{"compound": "tetragonal GaHg₂AgSe₄", "space_group": "I-42m, tetragonal", "method": "r2SCAN", "B_0 [GPa]": 53}